Calculated properties

1. HfFeB in P-62m: MACE-MPA-0 (machine-learned potential) Voigt–Reuss–Hill shear modulus 121.8 GPa, Young's modulus E in the Hill approximation 303.1 GPa, C11 352.4 GPa, C12 116.3 GPa, C13 131.0 GPa, C33 313.7 GPa
2. MoSnS4 in P-4m2: MACE-MPA-0 (machine-learned potential) (remark: doubtful) Voigt–Reuss–Hill shear modulus 22.71 GPa, Young's modulus E in the Hill approximation 62.07 GPa, Poisson's ratio (Voigt–Reuss–Hill average) 0.367, longitudinal wave speed cL in a polycrystal 4.719 km/s, transverse elastic wave velocity in the polycrystal 2.165 km/s, Debye temperature ΘD from the average sound velocity 269.4 K